Task: estimate the r2SCAN result for the CuTi2O2(PO4)2(100) surface (P21/c, no. 14) (outermost layer a half layer of Cu, subsurface O).
Answer: outward relaxation of surface Cu atoms relative to the slab center -0.86 angstrom

Task: estimate the HSE06 result for the V_{O} defect in Bi6O8S (R-3, no. 148) (site 6c at 0 0 0.4) (remark: further charges may be stable; The perfect crystal gains by a distortion that a defect or a carrier set off in another calculation, so it is probably unstable at 0 K, and these numbers are for the undistorted form).
Answer: (0/2+) level relative to the valence band maximum 2.39 eV and (0/2+) level's depth below the conduction band minimum 0.51 eV

Q: What does r2SCAN give for a vacancy of Sn next to a vacancy of Sn in alpha-SnO (P4/nmm) (remark: the host may rearrange around v_Sn–v_Sn(-2); v_Sn–v_Sn(-4) may not be converged)?
A: The (4-/2-) level relative to the valence band maximum is 0.11 eV.

Task: estimate the CCSD(T) embedded in RPA+ result for Ge_{i} migration in SiO2 (α-quartz, doubly positive) (remark: this method missed its lab check).
Answer: migration barrier along [0 0 1] 0.15 eV